Simulation summary

Compound; Case; Functional; Remark; Result
a-InGaZnO4 obtained at a quenching rate of 3 K ps⁻¹; "O atom (bonded to 1 Ga and 3 Zn; 2.70 Å from the defect) at an O vacancy holding one H (charge -1; as H on metal; the missing O was bonded to 2 In and 2 Zn; nearest metals In at 1.7 Å, Zn at 1.9 Å, In at 2.1 Å, Zn at 2.4 Å and Ga at 3.4 Å)"; r2SCAN meta-GGA; "such values missed their lab check; a learned potential made the glass; it may ionize in a larger cell; metals trap two of the electrons, and in HSE06 such forms are almost never as stable as charge +1"; "quadrupole coupling C_Q of ¹⁷O -2.80 MHz; field-gradient asymmetry η 0.63"
amorphous In-Ga-Zn-O (In:Ga:Zn = 2:3:1); "O atom (bonded to 2 In and 2 Ga; to 1 In and 2 Ga without the defect; 3.08 Å from the defect) at interstitial H (charge -1; as a hydroxyl; nearest metals In at 2.6 Å, In at 2.7 Å, In at 2.7 Å, In at 2.8 Å and In at 2.9 Å)"; LAK on r2SCAN geometries; "such values missed their lab check; a learned potential made the glass; it may ionize in a larger cell; metals trap two of the electrons, and in HSE06 such forms are almost never as stable as charge +1; includes a lasting rearrangement of the glass"; quadrupole coupling C_Q of ¹⁷O 3.04 MHz
amorphous In2O3; O atom (bonded to 4 In at 2.12 to 2.42 Å), defect-free, quenched sample 6; r2SCAN with semicore states; "such values missed their lab check; a learned potential made the glass"; quadrupole coupling C_Q of ¹⁷O 1.65 MHz
amorphous In-Ga-Zn oxide (In:Ga:Zn = 1:4:1); O atom (bonded to 1 In, 2 Ga and 1 Zn at 1.88 to 2.18 Å), defect-free, quenched sample 8; r2SCAN with semicore states; "such values missed their lab check; a learned potential made the glass"; quadrupole coupling C_Q of ¹⁷O 1.66 MHz
amorphous ternary oxide containing gallium and zinc in a mole ratio of 1 to 1; "O atom (bonded to 2 Ga and 1 Zn; 2.53 Å from the defect) at an O vacancy holding two H (charge 0; as two H on metals; the missing O was bonded to 2 Ga and 1 Zn; nearest metals Ga at 1.8 Å, Ga at 1.9 Å, Zn at 2.4 Å, Zn at 2.6 Å and Ga at 3.4 Å)"; LAK on r2SCAN geometries; "such values missed their lab check; a learned potential made the glass; includes a lasting rearrangement of the glass"; quadrupole coupling C_Q of ¹⁷O 4.06 MHz
amorphous ternary oxide containing indium and gallium in a mole ratio of 1 to 1; O atom (bonded to 4 In at 2.12 to 2.37 Å), defect-free, quenched sample 8; LAK on r2SCAN geometries; "such values missed their lab check; a learned potential made the glass"; quadrupole coupling C_Q of ¹⁷O 2.39 MHz
amorphous ternary oxide containing gallium and zinc in a mole ratio of 1 to 5; "O atom (bonded to 4 Zn; 3.55 Å from the defect) at an O vacancy (charge 0; the missing O was bonded to 2 Ga and 1 Zn; nearest metals Ga at 1.6 Å, Ga at 1.8 Å, Zn at 2.5 Å, Zn at 3.0 Å and Zn at 3.4 Å)"; r2SCAN meta-GGA; "such values missed their lab check; a learned potential made the glass"; "quadrupole coupling C_Q of ¹⁷O -1.61 MHz; field-gradient asymmetry η 0.80"
amorphous ternary oxide containing indium and zinc in a mole ratio of 1 to 5; O atom (bonded to 4 Zn at 1.94 to 2.00 Å) (the 2nd highest in coupling of 3 such), defect-free, quenched sample 3; LAK on r2SCAN geometries; "such values missed their lab check; a learned potential made the glass; the sign means little, as η is near 1"; quadrupole coupling C_Q of ¹⁷O 1.51 MHz
amorphous ternary oxide containing indium and gallium in a mole ratio of 2 to 1; "O atom (bonded to 3 Ga; 2.65 Å from the defect) at an O vacancy holding two H (charge 0; as two H on metals; the missing O was bonded to 2 In and 2 Ga; nearest metals Ga at 2.0 Å, Ga at 2.0 Å, In at 2.6 Å, In at 2.6 Å and Ga at 3.5 Å)"; HSE06 on r2SCAN geometries; "such values missed their lab check; a learned potential made the glass"; quadrupole coupling C_Q of ¹⁷O 4.84 MHz
amorphous ternary oxide containing indium and gallium in a mole ratio of 1 to 2; "O atom (bonded to 1 In and 2 Ga; 3.21 Å from the defect) at interstitial H (charge +1; as a hydroxyl; nearest metals Ga at 2.4 Å, Ga at 2.4 Å, Ga at 3.0 Å, Ga at 3.1 Å and In at 3.4 Å)"; LAK on r2SCAN geometries; "such values missed their lab check; a learned potential made the glass"; quadrupole coupling C_Q of ¹⁷O 4.16 MHz
amorphous In-Ga-Zn-O (In:Ga:Zn = 2:1:2); "O atom (bonded to 1 In, 1 Ga and 1 Zn; 2.86 Å from the defect) at interstitial H (charge -1; as H on metal; nearest metals Zn at 1.6 Å, In at 1.9 Å, Ga at 3.4 Å, Zn at 3.5 Å and Zn at 3.5 Å)"; LAK on r2SCAN geometries; "such values missed their lab check; a learned potential made the glass; usually not the lowest form at this charge"; quadrupole coupling C_Q of ¹⁷O 4.14 MHz
amorphous ternary oxide containing indium and zinc in a mole ratio of 2 to 1; "O atom (bonded to 4 In; 3.77 Å from the defect) at an O vacancy holding one H (charge +1; as H on metal; the missing O was bonded to 1 In and 2 Zn; nearest metals Zn at 1.9 Å, In at 1.9 Å, Zn at 2.4 Å, In at 3.4 Å and In at 3.5 Å)"; r2SCAN meta-GGA; "such values missed their lab check; a learned potential made the glass"; "quadrupole coupling C_Q of ¹⁷O -2.61 MHz; field-gradient asymmetry η 0.21"
amorphous ternary oxide containing indium and zinc in a mole ratio of 1 to 2; "O atom (bonded to 1 In and 3 Zn; 3.30 Å from the defect) at an O vacancy (charge +2; the missing O was bonded to 2 In and 2 Zn; nearest metals Zn at 1.9 Å, In at 1.9 Å, Zn at 2.0 Å, In at 2.5 Å and Zn at 3.0 Å)"; LAK on r2SCAN geometries; "such values missed their lab check; a learned potential made the glass"; quadrupole coupling C_Q of ¹⁷O 2.02 MHz
amorphous In-Ga-Zn-O (In:Ga:Zn = 3:1:1); O atom (bonded to 2 In and 1 Ga at 1.85 to 2.21 Å), defect-free, quenched sample 7; r2SCAN with semicore states; "such values missed their lab check; a learned potential made the glass"; quadrupole coupling C_Q of ¹⁷O 4.23 MHz
amorphous ternary oxide containing gallium and zinc in a mole ratio of 5 to 1; "O atom (bonded to 2 Ga and 1 Zn; 3.86 Å from the defect) at an O vacancy with one H 3.9 Å away (charge +1; as H on metal; the missing O was bonded to 3 Ga; the metals nearest to the vacant site are Ga at 1.8 Å, Ga at 2.1 Å, Ga at 2.4 Å, Ga at 2.9 Å and Ga at 3.2 Å)"; LAK on r2SCAN geometries; "such values missed their lab check; a learned potential made the glass; the sign means little, as η is near 1"; quadrupole coupling C_Q of ¹⁷O -4.86 MHz
amorphous ternary oxide containing indium and zinc in a mole ratio of 5 to 1; O atom (bonded to 2 In and 1 Zn at 1.90 to 2.10 Å), defect-free, quenched sample 7; LAK on r2SCAN geometries; "such values missed their lab check; a learned potential made the glass"; quadrupole coupling C_Q of ¹⁷O 5.40 MHz